| formula | symmetry | case | theory | result |
|---|---|---|---|---|
| 3C-silicon carbide | - | vanadium replacing Si, with 3.7% vanadium | HSE06 | theoretical ε(lowest unoccupied) − ε(highest occupied) 1.392 eV; total magnetization of the cell 1 μB; maximum site-projected spin moment 1.009 μB |
| rhombohedral Pb3Sn2S2Se3 | R3m, no. 160 | Te replacing S (Te_S) (next to 6 Pb), 1/8 substitution | r2SCAN+SOC | theoretical ε(lowest unoccupied) − ε(highest occupied) 0.186 eV |